Computed values

| Formula | Space group | Functional | Mean atoms-in-molecules (AIM) charge on Li [e] | Mean atoms-in-molecules (AIM) charge on Rh [e] | Mean atoms-in-molecules (AIM) charge on Nb [e] | Mean atoms-in-molecules (AIM) charge on O [e] |
|---|---|---|---|---|---|---|
| NbRhLi4O6 | C2 | DFT-r2SCAN | 0.90 | 1.26 | 2.80 | -1.28 |